Calculated properties

DFT (LDA) run on YNi3ZnAl (P2/m), on the lattice of CaNi3ZnAl finished: N(E) within ~0.2 eV of E_F = 0.697 states/eV per atom
r2SCAN+SOC run on InTi3Zn2 (P4/mmm, No. 123) finished: N(E) within ~0.2 eV of E_F = 1.007 states/eV per atom
HISS run on GaPt3 (Pm-3m, No. 221), on the lattice of Pt3Sn finished: N(E) within ~0.2 eV of E_F = 0.586 states/eV per atom, average v_F = 3.993 10⁵ m/s
AM05 run on Bi2In4Sr (C2/m, No. 12) finished: N(E) within ~0.2 eV of E_F = 0.511 states/eV per atom
HSE03 run on TiNb5 (Cmmm), at 2.5 GPa finished: N(E) within ~0.2 eV of E_F = 1.213 states/eV per atom
DFT-r2SCAN run on Fe3Si2W (P4/mmm, No. 123), +1.5% uniaxial strain along [100] finished: N(E) within ~0.2 eV of E_F = 0.405 states/eV per atom, uniaxial stress σ (positive in tension) = 6.482 GPa
N12 run on AgC2GaV4 (P-6m2, No. 187) finished: N(E) within ~0.2 eV of E_F = 0.525 states/eV per atom
PBEsol+U run on CaLaYZn (I4/mmm, No. 139) finished: N(E) within ~0.2 eV of E_F = 1.215 states/eV per atom
DFT-r2SCAN run on Zn3N2 (P-3m1) finished: N(E) within ~0.2 eV of E_F = 0.028 states/eV per atom
DFT-r2SCAN run on GaIr2Zn (Fm-3m, No. 225), on the lattice of ZnCo2Ga finished: N(E) within ~0.2 eV of E_F = 0.174 states/eV per atom, average v_F = 12.50 10⁵ m/s
DFT-r2SCAN run on AgInTi (P63/mmc, No. 194) finished: N(E) within ~0.2 eV of E_F = 0.898 states/eV per atom, directionally averaged resistivity–mean free path product = 10.81 10⁻¹⁶ Ω m², ρ_0λ within the basal plane = 24.74 10⁻¹⁶ Ω m², (ρλ)_c = 5.083 10⁻¹⁶ Ω m²
AM05 run on AlCuMo (P4/nmm, No. 129) finished: N(E) within ~0.2 eV of E_F = 0.401 states/eV per atom
WC run on Ga3PSb2 (P3m1, No. 156) finished: N(E) within ~0.2 eV of E_F = 0.047 states/eV per atom
DFT-PBEsol run on C3TiVW (P3m1, No. 156), +0.5% biaxial strain in the (10-10) plane finished: N(E) within ~0.2 eV of E_F = 0.470 states/eV per atom, strain energy = 0.999 meV/atom, half-trace of the in-plane stress tensor (compression negative) = 3.276 GPa
SCAN run on Se6TaTiZr (P3m1, No. 156), +1.5% biaxial strain in the (0001) plane finished: N(E) within ~0.2 eV of E_F = 0.383 states/eV per atom
DFT (LDA) run on AlGeY (P-62m, No. 189) finished: N(E) within ~0.2 eV of E_F = 0.365 states/eV per atom